Ca₃Ni₇B₂ (space group R-3m, No. 166)
functional: r2SCAN
net magnetization: 0.00 μ_B/atom